## FrRb4H5 (Immm), (100) surface, 6.4 Å film
HSE06 results
specific surface energy: 0.26 J/m2

## AuCuHfTi (#99), (1 1 0)-oriented surface, thickness t = 9.3 Å
MACE-MPA-0 (machine-learned potential) results
specific surface energy: 1.48 J/m2

## InNb8 (#139), (1 0 0)-oriented surface, thickness t = 19.7 Å
HSE06 results
remark: doubtful: it includes the strain energy of another functional's geometry
specific surface energy: 2.64 J/m2

## BaBi3 (Pm-3m), (311) surface, 9.1 Å film
r2SCAN+SOC results
remark: doubtful: it includes the strain energy of another functional's geometry
specific surface energy: 0.32 J/m2

## Ag2Cu7 (#148), (11-20)-oriented surface, thickness t = 4.6 Å
EAM (force field) results
specific surface energy: 1.24 J/m2

## ZrTiAs2 (R3m), (11-20) surface, 7.3 Å film
r²SCAN results
specific surface energy: 1.44 J/m2

## BaGeNi2 (#194), (10-10)-oriented surface, thickness t = 10.7 Å
r²SCAN results
specific surface energy: 1.25 J/m2

## MnTaTi4 (#12), (0 1 0)-oriented surface, thickness t = 4.4 Å
PET-OMat-S (machine-learned potential) results
specific surface energy: 1.77 J/m2

## CsS3 (#2), (0 1 0)-oriented surface, thickness t = 9.1 Å
LDA results
remark: doubtful: it includes the strain energy of another functional's geometry
specific surface energy: 0.15 J/m2

## BiC2GeHf4 (#187), (11-20)-oriented surface, thickness t = 6.7 Å
HSE06 results
remark: doubtful: it includes the strain energy of another functional's geometry
specific surface energy: 1.90 J/m2

## Ti2InGa (P4/mmm), (110) surface, 4.1 Å film
SevenNet-l3i5 (machine-learned potential) results
specific surface energy: 1.18 J/m2

## CoGa3 (#136), (1 0 0)-oriented surface, thickness t = 6.2 Å
PET-OMat-S (machine-learned potential) results
specific surface energy: 1.37 J/m2

## La3Sb2Sn (#71), (0 1 0)-oriented surface, thickness t = 9.7 Å
PBEsol results
specific surface energy: 0.62 J/m2

## Ca2Cu4Mg (#140), (1 0 1)-oriented surface, thickness t = 12.0 Å
PET-OMAD-S (machine-learned potential) results
specific surface energy: 0.91 J/m2

## CuAsSe (Pnma), (100) surface, 17.4 Å film
PET-OMAD-S (machine-learned potential) results
specific surface energy: 0.37 J/m2

## CuTa2O6 (P-1), (001) surface, 11.9 Å film
HSE12s results
remark: not the ground state; doubtful: it includes the strain energy of another functional's geometry
specific surface energy: 1.43 J/m2

## Ag7Au2Ga2 (#12), (1 1 0)-oriented surface, thickness t = 13.9 Å
r²SCAN results
remark: doubtful: it includes the strain energy of another functional's geometry
specific surface energy: 0.80 J/m2

## CaLaPt4In2 (P-6m2), (11-20) surface, 9.2 Å film
HISS results
remark: doubtful: it includes the strain energy of another functional's geometry
specific surface energy: 1.13 J/m2

## fcc iridium (#225), (3 1 1)-oriented surface, thickness t = 13.9 Å
HSE06 results
remark: doubtful: it includes the strain energy of another functional's geometry
specific surface energy: 3.29 J/m2

## Mn2Fe (C2/c), (001) surface, 7.8 Å film
PBEsol results
specific surface energy: 3.11 J/m2

## Br3ClGeRb2 (#71), (1 0 0)-oriented surface, thickness t = 5.2 Å
PBEsol results
specific surface energy: 0.12 J/m2

## Nb8Ru (#139), (1 0 1)-oriented surface, thickness t = 6.1 Å
HSE06 results
remark: doubtful: it includes the strain energy of another functional's geometry
specific surface energy: 2.75 J/m2

## Bi2CsRbS4 (#5), (1 0 0)-oriented surface, thickness t = 19.6 Å
PET-MAD-S 1.6 (machine-learned potential) results
specific surface energy: 0.24 J/m2

## Cu2Pd (#139), (0 0 1)-oriented surface, thickness t = 4.5 Å
vdW-DF-cx results
remark: doubtful: it includes the strain energy of another functional's geometry
specific surface energy: 2.21 J/m2

## CoMoTiV (#99), (1 1 0)-oriented surface, thickness t = 4.3 Å
HSE06 results
remark: doubtful: it includes the strain energy of another functional's geometry
specific surface energy: 2.44 J/m2

## CoAgAl2 (P-3m1), (11-20) surface, 8.5 Å film
r²SCAN results
specific surface energy: 1.46 J/m2

## GeMo3Si5 (#44), (1 1 0)-oriented surface, thickness t = 12.2 Å
r²SCAN results
specific surface energy: 2.50 J/m2

## CPSc3 (#63), (1 1 0)-oriented surface, thickness t = 13.3 Å
optPBE-vdW results
remark: doubtful: it includes the strain energy of another functional's geometry
specific surface energy: 1.76 J/m2

## C2Hf3 (#166), (11-20)-oriented surface, thickness t = 4.9 Å
r²SCAN results
specific surface energy: 3.04 J/m2

## In2Ga2AlAs5 (I-4m2), (100) surface, 8.2 Å film
LDA results
remark: doubtful: it includes the strain energy of another functional's geometry
specific surface energy: 0.75 J/m2

## Mg3Pd3Ga2 (Cmcm), (110) surface, 7.7 Å film
r2SCAN-L results
remark: doubtful: it includes the strain energy of another functional's geometry
specific surface energy: 1.02 J/m2

## Ag2Al4Ga (#166), (11-20)-oriented surface, thickness t = 6.0 Å
r²SCAN results
specific surface energy: 0.84 J/m2